Computed values

| Crystal | Symmetry | System | Functional | Longest distance from Co to its first shell of neighbours [Å] | Change in volume [%] |
|---|---|---|---|---|---|
| Co4Pt3Pd | Pmmm | at 12 GPa | DFT-PBEsol | 2.617 | -4.377 |